At the r²SCAN level, the (102) surface plane of tetragonal Cd3 Cu2 Ge2 S8 [P-4, No. 81] shows a surface energy of 0.43 J/m2. At the r2SCAN+rVV10 level, the (100) surface of BaPdGa6 [P4/mmm] shows a surface energy of 1.04 J/m2. At the r²SCAN level, the (331) surface of ScRhTe [F-43m] (remark: may be polar) shows a surface energy of 1.27 J/m2. At the r²SCAN level, the (010) surface plane of monoclinic B8 La2 O15 [P2/c, No. 13] shows a surface energy of 1.00 J/m2. At the r²SCAN level, the (11-20) surface plane of trigonal Ga2 Hf1 Se4 [P3m1, No. 156] shows a surface energy of 0.70 J/m2. According to r²SCAN, the (312) surface plane of tetragonal Rh1 Sn2 [I4/mcm, No. 140] has a surface energy of 0.89 J/m2. According to r²SCAN, the (011) surface of Li2Ga2GeS6 [Fdd2] has a surface energy of 0.41 J/m2. According to r²SCAN, the (01-12) surface of Ta6WFe6 [R-3m] has a surface energy of 2.95 J/m2. At the r2SCAN+U level, the (011) surface of NaLa2SbO6 [P21/c] (remark: perhaps lowered by a distortion) shows a surface energy of 1.27 J/m2. At the r²SCAN level, the (22-1) surface plane of monoclinic Co2 Sc1 Si2 Ti1 [P21/c, No. 14] shows a surface energy of 2.12 J/m2. According to GGA-PBEsol, the (001) surface plane of tetragonal Cu5 La6 Sb8 [I-4, No. 82] has a surface energy of 0.94 J/m2. At the r²SCAN level, the (112) surface plane of tetragonal Pd2 Ta1 [I4/mmm, No. 139] shows a surface energy of 2.26 J/m2. At the r2SCAN+rVV10 level, the (100) surface plane of tetragonal Ag1 Cu2 Ta1 Te4 [P-42m, No. 111] shows a surface energy of 0.51 J/m2. At the r²SCAN level, the (010) surface plane of orthorhombic La1 Ru1 Si2 [Cmcm, No. 63] shows a surface energy of 1.23 J/m2. According to r²SCAN, the (013) surface of NbMnCo [Imma] has a surface energy of 2.48 J/m2. According to r²SCAN, the (201) surface of Ag13Zn2 [P-1] has a surface energy of 0.97 J/m2.